At the r²SCAN+rVV10 with PBEsol's Born charges and ε∞ level, perovskite SrZrO3 with 2 Zr replaced by Sn in a supercell of 8 formula units (one quasi-random cell, stress-free, space group P21/m, pseudocubic axes a ≤ b ≤ c, single domain at 0 K and fixed strain) (remark: not checked against measurements) shows a differential permittivity along a averaged over fields from −1 to +1 MV/cm of 30.1, an electric-field-induced polarisation in the a direction at 1 MV/cm of 2.58 μC/cm2 and an energy-storage density W at E = 1 MV/cm (E ∥ a) of 1.29 J/cm³. According to PBEsol, perovskite SrHfO3 with 1 Hf replaced by Ge in a supercell of 8 formula units (stress-free, space group P-1, pseudocubic axes a ≤ b ≤ c, single domain at 0 K and fixed strain) (remark: not checked against measurements; functionals give different space groups) has a large-signal ε_r (E ∥ b, ±1 MV/cm) of 33.5, a P(1 MV/cm) − P(0) along b of 2.88 μC/cm2 and a stored energy density at 1 MV/cm along the b axis of 1.44 J/cm³. At the r²SCAN+rVV10 with PBEsol's Born charges and ε∞ level, rutile TiO2 with 1 Ti replaced by P and 1 O by N in a supercell of 16 formula units (lowest arrangement found, stress-free, space group Cm, the ideal rutile cell's axes a ≤ b, single domain at 0 K and fixed strain) (remark: this method missed its lab check; the rutile cell is partly reconstructed; the rutile cell can't hold a distortion that may lower it; the cell is polar, so this may be a frozen ferroelectric's response; undoped rutile TiO2 comes out much too soft) shows a dielectric constant along c between fields of ±1 MV/cm of 139, an induced polarization along c at 1 MV/cm of 12.18 μC/cm2 and an energy stored per unit volume in a 1 MV/cm field parallel to c of 5.89 J/cm³. According to r²SCAN+rVV10 with PBEsol's Born charges and ε∞, anatase TiO2 co-doped with 1 Y and 1 V on Ti sites per 16 formula units (lowest arrangement found, stress-free, space group P1, the ideal anatase cell's axes a ≤ b, single domain at 0 K and fixed strain) (remark: this method missed its lab check; seems to include a switch that may be irreversible; the cell is polar, so this may be a frozen ferroelectric's response) has a large-signal ε_r (E ∥ b, ±1 MV/cm) of 79.9, a field-induced polarization at 1 MV/cm along the b axis, for the stiffer field polarity of 4.48 μC/cm2, an ESD at 1 MV/cm along b (stiffer bias polarity) of 2.19 J/cm³, a field-induced polarization at 1 MV/cm along b in the softer sense of 9.50 μC/cm2 and a stored energy density at 1 MV/cm along the b axis for the softer field polarity of 2.63 J/cm³. According to LDA, a rock-salt MgO supercell with 1 of its 16 Mg atoms replaced by Zn (stress-free, space group Im-3m, pseudocubic axes a ≤ b ≤ c, single domain at 0 K and fixed strain) (remark: not checked against measurements; r2SCAN+rVV10 misses the rise in permittivity seen in real (Be,Mg)O films) has a dielectric constant along c between fields of ±1 MV/cm of 9.96, an induced polarization along c at 1 MV/cm of 0.79 μC/cm2 and an energy stored per unit volume in a 1 MV/cm field parallel to c of 0.40 J/cm³. At the LDA level, perovskite CaTiO3 with 1 K for Ca and 1 Ta for Ti in 8 formula units (one quasi-random cell, stress-free, space group P1, pseudocubic axes a ≤ b ≤ c, single domain at 0 K and fixed strain) (remark: the same calculation in r2SCAN+rVV10 missed its lab check; the perovskite cell's tilts and polarity may come from its cation order; the cell is polar, so this may be a frozen ferroelectric's response; r2SCAN+rVV10 overestimates undoped CaTiO3's permittivity) shows a differential permittivity along a averaged over fields from −1 to +1 MV/cm of 140, an induced dipole moment per unit volume along a at 1 MV/cm (stiffer bias polarity) of 10.93 μC/cm2, an ESD at 1 MV/cm along a (stiffer bias polarity) of 4.89 J/cm³, a ΔP_a at E = 1 MV/cm (softer polarity) of 13.61 μC/cm2 and an energy storage density (ESD) at 1 MV/cm in the softer of the ±a directions of 5.93 J/cm³. At the PBEsol level, rutile TiO2 with 1 Ti replaced by Pb and 2 O by F in a supercell of 16 formula units (lowest arrangement found, stress-free, space group C2, the ideal rutile cell's axes a ≤ b, single domain at 0 K and fixed strain) (remark: the same calculation in r2SCAN+rVV10 missed its lab check; the rutile cell can't hold a distortion that may lower it; the cell is polar, so this may be a frozen ferroelectric's response; the gap is narrow, which makes responses unsure; undoped rutile TiO2 comes out much too soft) shows a dielectric constant along c between fields of ±1 MV/cm of 230, an induced polarization along c at 1 MV/cm of 20.25 μC/cm2 and an energy stored per unit volume in a 1 MV/cm field parallel to c of 8.17 J/cm³. At the PBEsol level, KTaO3 (perovskite) ((111) film at -2% biaxial strain, space group R-3m, pseudocubic axes a ≤ b ≤ c, single domain at 0 K and fixed strain) (remark: the same calculation in r2SCAN+rVV10 missed its lab check; the soft mode is very sensitive to the pseudopotentials) shows an out-of-plane dielectric constant between fields of ±1 MV/cm of 145, an out-of-plane ΔP at 1 MV/cm of 12.79 μC/cm2 and a stored energy density at an out-of-plane field of 1 MV/cm of 5.80 J/cm³.